DFT results

a bilayer of H-MoSTe (Te-Mo-S from the bottom) on WSe2 in AbA AcA stacking, sites lettered from the bottom, anions in capitals, strained to a common lattice | optB86b-vdW (remark: not checked against measurements; sensitive to the choice of valence shells) | ΔE_tot w.r.t. AbA BaB stacking: 78.21 meV per unit cell | perpendicular distance between facing atomic planes of neighbouring layers: 3.936 Å